G₀W₀@r2SCAN gives neodymium orthoarsenate in P2_1/c (remark: 4f levels left out) a bandgap calculated with G0W0 of 7.16 eV.

r2SCANh predicts that magnesium indium telluride in I-4 has a magnetic moment of 0.00 μB/atom.

r2SCAN+rVV10 predicts that RbBaVS4 in P2_1/m has a bulk modulus of 19 GPa.

r2SCAN predicts that LaLu31O32(O2)16 in Cm has an E_form of -3.19 eV per atom.